Simulation summary

| compound | space group | method | result |
|---|---|---|---|
| AgPtSrBa | F4̄3m, cubic | r2SCAN meta-GGA | wavelength (dip in reflectance) 520 nm; reflectance (dip in reflectance) 45 % |
| Cr₂Tl₂GeSe₆ | C2/m, monoclinic | r²SCAN+rVV10 | nearest neighbours (Cr–Se) 2.53 Å; nearest neighbours (Ge–Se) 2.55 Å; nearest neighbours (Tl–Se) 3.24 Å |
| Pd13Cu2 | P-1 | r2SCAN meta-GGA | elastic constant (C44) 47.1 GPa; elastic constant (C55) 58.9 GPa; elastic constant (C66) 46.8 GPa; elastic constant (C14) -1.0 GPa; elastic constant (C15) 2.9 GPa; elastic constant (C16) -21.3 GPa |
| NH₅Br₂ | Imm2, orthorhombic | r²SCAN+rVV10 | hole mass (along c) 0.42 m_e; hole mass (along b) 10 m_e; hole mass (along a) 10 m_e |